When hexagonal CdBaPH (P6$_{3}$mc) is calculated with mBJ, the hole effective mass m$_{h}$* harmonically averaged over directions is 0.404 m_0.
When trigonal Sn$_{3}$S$_{2}$Se$_{4}$ (P3m1) is calculated with OFR2, the hole effective mass m$_{h}$* harmonically averaged over directions is 0.625 m_0.
When hexagonal ScCsS$_{2}$ (P6$_{3}$/mmc) is calculated with TM, the hole effective mass m$_{h}$* harmonically averaged over directions is 0.633 m_0.
When orthorhombic Zn$_{6}$STe$_{5}$ (C222) is calculated with GGA-PBEsol, the hole effective mass m$_{h}$* harmonically averaged over directions is 0.238 m_0, the Voigt–Reuss–Hill shear modulus is 25.34 GPa, the polycrystalline Young's modulus (Hill) is 65.69 GPa, the Poisson's ratio ν$_{H}$ in the Hill approximation is 0.296 and the longitudinal sound velocity v$_{l}$ (polycrystalline) is 3.957 km/s.